Compound & Theory & min. Cu-Cu interatomic distance, d_min [Å] \\
\hline
asymmetric Σ3 [1-10] tilt grain boundary with (55-1)/(117) boundary planes in fcc Cu & DFT-r2SCAN & 2.42 \\